DFT results

HSE06 gives Mg7FeSi4O16 (space group P-1) a size of the largest magnetic moment inside any iron atomic sphere of 3.49 μ_B.